Computed values

VZn$_3$ intermetallic (Pm$\bar{3}$m) was studied in DFT (PBEsol), where its bulk modulus equals 135 GPa.
Ga$_3$AlAs$_3$Sb (R3m) was studied in DFT-LDA, where its bulk modulus equals 67 GPa.
Within hybrid DFT (HSE06), YTeF (Cmcm) is found to have a bulk modulus of 47 GPa.
Mg$_3$Rh$_2$Cu intermetallic (P4/mmm) was studied in PET-OMAD-S (machine-learned potential), where its bulk modulus equals 102 GPa.
rhenium vanadium boride (ReVB$_2$) (Amm2) was studied in DFT (PBEsol), where its bulk modulus equals 341 GPa.
Within MACE-MPA-0+D3(BJ) (machine-learned potential), BaCaZnBiAs (Cmc2$_1$) is found to have a bulk modulus of 39 GPa.
Within PET-OMAD-S (machine-learned potential), InB$_4$P$_3$As$_2$ (Imm2) is found to have a bulk modulus of 124 GPa.
Within DFT (r2SCAN), Sr$_2$PtCu intermetallic (R3m) is found to have a bulk modulus of 27 GPa.
CsRbLi$_2$BrCl$_3$ (Cm) was studied in DFT (PBEsol), where its bulk modulus equals 18 GPa.
Within DFT (PBEsol), Na$_3$Sr$_3$AsSb$_2$ (P$\bar{6}$2m) is found to have a bulk modulus of 33 GPa.
Within DFT (r2SCAN), ZnHg₂TeSSe (P2₁, #4) is found to have a bulk modulus of 53 GPa.
Within PET-OMat-S (machine-learned potential), CuAgCdSnSe$_4$ (I$\bar{4}$) is found to have a bulk modulus of 49 GPa.